[r²SCAN] Be2CuScTe4 (Aem2): electron effective mass m* = 1.04 m_e